Calculations on the reaction Ru(tmm)(CO)3 → Ru(tmm)(CO)2* + CO* (Ru(tmm)(CO)3 = tricarbonyl(trimethylenemethane)ruthenium) at a full inhibitor layer of ethanethiol (bound by EtSH → C2H5S* + ½ H2; 6.3 per nm²) on clean Ru(0001) (A = 1.57 nm² per cell) with r²SCAN+rVV10 (remark: not checked against measurements; a higher saddle may lie on the way; a spectator ligand has slipped on or left its metal; an unconfirmed saddle; the inhibitors move aside, over an unknown barrier) yield a transition-state energy (relative to the separated reactants) of 1.98 eV, an activation barrier (from the adsorbed state) of 2.41 eV and a shift of the transition-state energy by the inhibitor (inhibited less uninhibited surface, each at its best site) of 5.92 eV.
Calculations on the reaction [C2H3O2]* + MoO2Cl2 → Cl* + [C2H3O2]MoO2Cl* at a full inhibitor layer of acetic acid (bound by AcOH + OH* → C2H3O2* + H2O; 3.9 per nm²), less one molecule per cell, on amorphous Ta2O5 surface bearing 4.7 OH groups per nm² (A = 1.27 nm² per cell) with optB88-vdW//r²SCAN+rVV10 (remark: not checked against measurements; one patch of a glass that a learned potential made; the slab has a lower form) yield a transition-state energy (relative to the separated reactants) of -1.02 eV and an activation barrier (from the adsorbed state) of 0.74 eV.
With rev-vdW-DF2//r²SCAN+rVV10, we obtain for the reaction Ru(tmm)(CO)3 → Ru(tmm)(CO)2* + CO (Ru(tmm)(CO)3 = tricarbonyl(trimethylenemethane)ruthenium) at a full inhibitor layer of (dimethylamino)trimethylsilane (bound by SiMe3(NMe2) + H* → SiC3H9* + C2H7N; 2.0 per nm²) on (0001) surface of β-Si3N4 with 6.0 OH and 6.0 NH groups per square nanometre (A = 1.50 nm² per cell) (remark: not checked against measurements; a higher saddle may lie on the way; an unconfirmed saddle; the slab has a lower form) a transition-state energy (relative to the separated reactants) of 2.81 eV, an activation barrier (from the adsorbed state) of 3.17 eV and a shift of the transition-state energy by the inhibitor (inhibited less uninhibited surface, each at its best site) of 1.58 eV.
With r²SCAN+rVV10, we obtain for the reaction Si-C + HF → Si-F + H-C of one molecule with one Si-C bond in hydrogen-free a-SiOC containing 9 at.% carbon (Si42C10O64 cell) (attack at Si with 3 O and 1 C nearest neighbors, breaking a typical 1.89 Å bond to C, which has 4 Si neighbors and bond angles of 107°, 114° and 117° with that bond) (remark: barely checked against measurements; the glass is a bond-switching model; probably about 0.2 eV too low, to judge by coupled cluster on molecules) a transition-state energy (relative to the free gas and the empty glass) of 1.87 eV and an activation barrier (from the molecule's lowest state beside the bond) of 2.32 eV.